DFT results

formula, space group, case, method, remark, energy of formation [eV per atom]
TiMoSe2S2, P-6m2, 2 + 2 superlattice, rev-vdW-DF2, -, -1.0
PdCoGeSi, "Pm, #6", -, PBE, doubtful: it includes the strain energy of another functional's geometry, -0.4
ordered Ba0.5Sr0.5F2, "P4/nmm, #129", superlattice with a 2 + 2 repeat, PBE, -, -3.9
TaHfVC2, R3m, -, AM05, doubtful: it includes the strain energy of another functional's geometry, -0.6
CoNiGeSi, "P21/m, #11", superlattice with a 1 + 1 repeat, MACE-MPA-0 (machine-learned potential), -, -0.4
PbSi2Ge3, "Imm2, #44", -, optB86b-vdW, doubtful: it includes the strain energy of another functional's geometry, 0.2
HfTiN2, C2/m, -, PBE, doubtful: it includes the strain energy of another functional's geometry, -1.7
HfSTe, C2/m, -, r2SCAN+rVV10, doubtful: it includes the strain energy of another functional's geometry, -1.4